DFT results

r2SCAN meta-GGA gives cubic tantalum molybdenum carbide (TaMo4C) in P213 a formation energy from the elements of 0.14 eV atom⁻¹.